1. InF3 (01-12) surface, reaction InBr* + 2 F* → In vacancy + InF2Br(g) at a top In atom (originally bonded to 6 F), 1.17 nm² cell: rev-vdW-DF2//r²SCAN+rVV10 (remark: not checked against measurements) energy required for desorption of the etch product 3.98 eV
2. α-AlF3(11-20), reaction Al(hfac)3* → Al vacancy + Al(hfac)3(g) at a top Al atom (originally bonded to 5 F), 1.39 nm² cell: RPBE//r²SCAN+rVV10 (remark: not checked against measurements; a state may be metastable) energy required for desorption of the etch product -2.41 eV
3. NiCl2 (10-14) surface, reaction Ni(NH3)* + 2 Cl* → Ni vacancy + NiCl2(NH3)(g) at a top Ni atom (originally bonded to 5 Cl), 1.44 nm² cell: rev-vdW-DF2//r²SCAN+rVV10 (remark: not checked against measurements) energy required for desorption of the etch product 2.84 eV
4. β-ZrF4 (100) surface, reaction ZrI* + 3 F* → Zr vacancy + ZrF3I(g) at a top Zr atom (originally bonded to 6 F), 1.54 nm² cell: RPBE//r²SCAN+rVV10 (remark: not checked against measurements) energy required for desorption of the etch product 0.42 eV